According to r²SCAN, an O atom (bonded to 2 In, 1 Ga and 1 Zn; 3.61 Å from the defect) at an O vacancy holding one H (charge +1; as H on metal; the missing O was bonded to 3 In and 1 Ga; nearest metals Ga at 1.9 Å, In at 2.2 Å, In at 2.4 Å, In at 2.6 Å and Ga at 3.6 Å) in amorphous InGaZnO4 (remark: such values missed their lab check; a learned potential made the glass) has a quadrupole coupling C_Q of ¹⁷O of 3.97 MHz and a field-gradient asymmetry η of 0.74.